## Y2IrInC (space group P4/mmm)
r²SCAN results
volume-normalized absorption cross section of a small nanosphere in water (400–700 nm): 18 μm²/μm³
volume-normalized absorption cross section of a small nanosphere in water (700–1350 nm): 8.5 μm²/μm³